| Formula | Case | Method | Remark | Result |
|---|---|---|---|---|
| hydroxylated monoclinic HfO2(-111), with 2.3 terminal OH, 2.3 bridging OH and 2.3 H2O per nm² | recoil ejection of H from the surface, H recoil perpendicular to and away from the surface, outermost site, 1 H–O surface bond, cell area 1.31 nm², 0 K | r2SCAN molecular dynamics | not checked against measurements | estimated outward kinetic energy of the ejected H atom after a recoil of 5.961 eV 0.21 eV; estimated outward kinetic energy of the ejected H atom after a recoil of 7.427 eV 1.86 eV |
| pristine Cu(111) after an uptake of 9.1 H atoms nm⁻² | recoil ejection of H from the surface, outermost H atom with 3 H-Cu bonds to the surface, recoil along the outward surface normal, 0.66 nm² cell, 0 K | r2SCAN molecular dynamics | not checked against measurements | estimated outward kinetic energy of the ejected H atom after a recoil of 2.72 eV 0.07 eV; estimated outward kinetic energy of the ejected H atom after a recoil of 3.992 eV 1.35 eV |